[RPBE-D3//r2SCAN+rVV10] NMe3 adsorbed on dried amorphous SiO2, with strained, exposed Si and 1.4 free OH per nm², coverage 0.69 per nm², intact (remark: the same calculation in r2SCAN+rVV10 missed its lab check; one small patch, and a learned potential made the glass; the surface is metastable, as it has a lower form): electronic adsorption energy ΔE_ads, exothermic negative = -1.62 eV